First-principles data

Pt3TeS2Se3 (space group Cm) was studied in HSE06+D3(BJ) (remark: doubtful: it includes the strain energy of another functional's geometry), where its ΔH_f equals -0.45 eV atom⁻¹. LaY5Sn3N2 (space group Imm2) was studied in HSE06 hybrid DFT (remark: doubtful: it includes the strain energy of another functional's geometry), where its ΔH_f equals -1.17 eV atom⁻¹. Within SevenNet-l3i5 (machine-learned potential), ordered Ba0.5Sr0.5PtSn3 (space group Amm2, no. 38) is found to have a ΔH_f of -0.65 eV atom⁻¹. V3SiC (space group Cmcm, no. 63) was studied in DFT (PBEsol), where its ΔH_f equals -0.65 eV atom⁻¹.